First-principles data

1. anatase TiO2 in I41/amd, substitutional N impurity at the O site adjacent to a substitutional N impurity at the O site (N_O–N_O), charge +1, spin 1/2, about Cs symmetry, nucleus: Ti with 4 O at 1.88 to 1.93 Å and 2 N at 1.93 to 2.09 Å, 2.09 Å from the atom with the most spin: HSE06 (remark: hardly checked against measurements for such a metal; this charge is never the stable one; the orbital term is left out, and may be large) dipolar hyperfine constant T for ⁴⁷Ti (A∥ = a_iso + 2T) 0.85 MHz
2. gas-phase ligand-exchange reaction HfH2I2 + SiH4 → HfH3I + SiH3I: ωB97X-D3(BJ) distance between the newly bonded Hf and H atoms in the first product 1.84 Å, Hf–H Mayer bond order in the first product (new bond) 0.97, first product's Hirshfeld charge on hafnium 0.66 e, Si–I internuclear separation for the new bond in the second-listed product 2.42 Å, Mayer bond order of the new Si-I bond in the second product 1.14, Hirshfeld charge at the Si center of the second product 0.28 e
3. Ta2C in P-3m1, Cr on Ta's site: PBEsol on r²SCAN geometries (remark: not checked against measurements) heat of solution of chromium (references: bulk Cr and bulk Ta) 1.45 eV
4. wurtzite GaN with Zn on 16.7% of the cation sites and Ti on 16.7% of the cation sites, (0001) film at -2% biaxial strain, one quasi-random Ga32Zn8Ti8N48 cell, lowest unconstrained path found for polarization reversal in 48 formula units: PBEsol (remark: not checked against measurements) polarization switching barrier 101.1 meV per formula unit
5. the aqueous cleavage of the Ta-O bond of TaO(OH)2-OTaO(OH)2 (a cluster model of Ta2O5) by HF2⁻, 1 further explicit water, etchant at 1 mol/L, a path on which the metal first binds the new group: LC-ωPBE-D3(BJ)/SMD//B3LYP-D4 (remark: this method missed its lab check; the change with temperature is unreliable; the metal has fewer neighbors than in many solids, so may react far more easily than its film; the metal may hold too few waters; with so few waters the barrier may be far off; ωB97M-V's barriers on metals are below measured ones; forms with a further bridge, which can be much lower, were left out) log10 of the reaction rate per bond in 1/s from the Eyring equation at 80 °C with 1 M etchant 3.5
6. HfO2:Tb (Pca2₁, 6.25% cation-site substitution, 1.56% of O sites vacant for charge balance), stress-free, one quasi-random Hf30Tb2O63 cell, uniform polarization reversal with oxygen crossing the cation planes, through Pbcm: PBEsol (remark: not checked against measurements) polarization switching barrier 161.9 meV per formula unit, total energy change on polarization reversal with the dopant configuration frozen 3.2 meV per formula unit, Psp (half the switching charge along c) 66.9 μC/cm²
7. hydroxylated α-Al2O3(0001) (15.3 bridging OH/nm²), band of the symmetric Hf-O stretch of OH bonded to Hf (mixed with the bend of OH bonded to Hf; antisymmetric Al-O stretch of OH bonded to two Al; one mode per cell) at the reacting site after the step O-H* + O-Hf(OH)3* → (O)2Hf(OH)2* + H2O (earlier: HfCl4 binds at O-H and loses Cl as HCl, then H2O replaces the grafted group's Cl with OH, releasing HCl (three times)), 1.4 nm² cell: rev-vdW-DF2 (remark: the product may have lower forms) bond length averaged over the stretching bonds 2.009 Å
8. clean W(110), band of the skeletal bend at C bonded to Mo and O (mixed with the skeletal bend at Mo bonded to five C and four W; 4 modes per cell) at the reacting site after the step Mo(CO)6 → Mo(CO)5* + CO*, 1.1 nm² cell: r²SCAN+rVV10 (remark: the product may have lower forms) proportion of the band due to the named motion 38 %
9. RhF adsorbed on Rh(111) precovered with 11.9 Zn per nm², 1.01 nm² cell: rev-vdW-DF2 Bader net charge Q_ads -0.73 e, ΔΦ (after minus before adsorption) 0.36 eV, highest harmonic vibrational frequency of the adsorbate 366 cm⁻¹
10. HF-dosed β-Si3N4(10-10) with 4.5 nm⁻² NH2 and 4.5 nm⁻² NH, at HF coverage 3.0 nm⁻², 1.32 nm² cell: r²SCAN+rVV10 pre-modification mean Bader charge of surface N that becomes bonded to 1 added H -1.57 e, avg. Bader partial charge, surface N carrying 1 added H, after modification -1.12 e
11. a-SiO2 surface with an areal OH density of 4.1 × 10¹⁴ cm⁻², reaction O-H* + O-Pd(acac)* → (O)2Pd* + Hacac (later ligand exchange; following O-H* + Pd(acac)2 → O-Pd(acac)* + Hacac; the grafted Pd is bonded to one O and one OH of the surface), 1.45 nm² cell: RPBE//r²SCAN+rVV10 (remark: r2SCAN+rVV10 missed its lab check on barriers; may be largely strain; one patch of a glass that a learned potential made) energy barrier from the path's initial state 1.19 eV, reverse activation energy relative to the adsorbed products 0.12 eV
12. reaction Zr(CH3)2(Cp)* → Zr(CH3)(Cp)* + CH3* on Al-terminated D023-ZrAl3(110): harmonic transition-state theory on RPBE//rev-vdW-DF2 log10 kf(200 °C) in s⁻¹ 10.5, log10 kf(300 °C) in s⁻¹ 10.9, log10 kf(400 °C) in s⁻¹ 11.2, log10 kb (s⁻¹ per site, unit coverages) at 300 °C 5.2